| formula | space group | theory | result |
|---|---|---|---|
| Y2InGe | P21/m | r²SCAN | quadrupole coupling size (Ge) 21.8 MHz; highest NQR line (Ge) 3.34 MHz |
| KTl3In2Br6 | C2/m | r2SCAN+rVV10 | quadrupole coupling size (In) 5.04 MHz; highest NQR line (In) 0.781 MHz |
| ZrTiGa | P4/nmm | r²SCAN | quadrupole coupling size (Ti) 16.6 MHz; highest NQR line (Ti) 3.55 MHz; field gradient Vzz (Ga) -2.08 ×10²¹ V/m²; field gradient's asymmetry (Ga) 0.00; quadrupole coupling size (Ga) 8.60 MHz; highest NQR line (Ga) 4.30 MHz |
| Au8InSb2 | P-1 | r²SCAN | quadrupole coupling size (Sb) 94.8 MHz; highest NQR line (Sb) 28.0 MHz |
| PdAu8Al6 | R-3 | r²SCAN | quadrupole coupling size (Al) 4.07 MHz; highest NQR line (Al) 1.21 MHz |
| LaGeF7 | P21/c | r²SCAN | quadrupole coupling size (Ge) 2.02 MHz; highest NQR line (Ge) 0.312 MHz |
| Th3Co3Sb4 | I-43d | r²SCAN | quadrupole coupling size (Co) 15.4 MHz; highest NQR line (Co) 3.29 MHz; field gradient Vzz (Sb) -6.51 ×10²¹ V/m²; field gradient's asymmetry (Sb) 0.00; quadrupole coupling size (Sb) 85.5 MHz; highest NQR line (Sb) 25.7 MHz |
| BaZnGe | P63/mmc | r²SCAN | quadrupole coupling size (Zn) 31.2 MHz; highest NQR line (Zn) 9.35 MHz; field gradient Vzz (Ge) -4.06 ×10²¹ V/m²; field gradient's asymmetry (Ge) 0.00; quadrupole coupling size (Ge) 19.2 MHz; highest NQR line (Ge) 3.21 MHz |